Calculated properties

A neutral Nb vacancy in Ta2NbWS8 (space group P3m1) (48-atom cell) was studied in r2SCAN+rVV10, where its average outward displacement of the defect's nearest neighbors equals 0.059 Å and its maximum displacement of a host atom from its unrelaxed position equals 0.071 Å.

Within PBEsol, the (10-10) Ru2RhAl3 surface (space group P-3m1, trigonal) (7.3 Å film) is found to have a work function φ of 4.51 eV.

Within PBEsol, the (100) surface of SnGe3 (space group C2) (4.2 Å film, hydrogen-capped) is found to have an electron affinity χ of 3.27 eV.

ordered Rb0.5K2.5P (space group P3m1, trigonal) was studied in HSE06, where its computed minimum direct band gap equals 0.850 eV.